Calculated properties

* LaCu4In (F-43m), +2% biaxial strain in the (001) plane, other dimensions held: PET-OMat-S (machine-learned potential) strain energy 7.486 meV/atom, mean in-plane stress (negative in compression) 3.340 GPa
* MgZr3 intermetallic (I4/mmm), +1.5% isotropic strain within the (001) plane: r²SCAN+D3(BJ) strain energy 4.302 meV/atom, mean in-plane stress (negative in compression) 2.076 GPa
* MgHg3SSe2Te (Cm), +2.4% biaxial strain in (100), no Poisson relaxation: r2SCAN strain energy 11.00 meV/atom, mean in-plane stress (negative in compression) 2.400 GPa
* AuPS2 (Pm), -1% isotropic strain within the (100) plane: rVV10 strain energy 1.645 meV/atom, mean in-plane stress (negative in compression) -1.174 GPa
* zinc-blende BP (F-43m), -2.4% uniaxial strain along [001]: r2SCAN strain energy 7.239 meV/atom, uniaxial stress (+ tensile, − compressive) -8.108 GPa
* Mg2Zn2S3Se (P3m1), under uniaxial strain of -1% in the [11-20] direction: LDA strain energy 0.474 meV/atom, uniaxial stress (+ tensile, − compressive) -0.701 GPa
* silver lead bromide (AgPbBr3) (Pm), +1.2% isotropic strain within the (001) plane: MACE-MPA-0 (machine-learned potential) strain energy 0.802 meV/atom, mean in-plane stress (negative in compression) 0.271 GPa
* ordered Hg0.75Zn0.25Te (Pm), under uniaxial strain of -3.6% in the [100] direction: GAM strain energy 7.947 meV/atom, uniaxial stress (+ tensile, − compressive) -1.817 GPa